Simulation summary

Q: What does DFT-r2SCAN give for cubic ZrN in Fm-3m (stretched equally in all directions within (111), thickness unconstrained)?
A: The bond distance r_Zr–N (bond with the largest elongation, ε_biaxial = 10%) is 2.401 Å.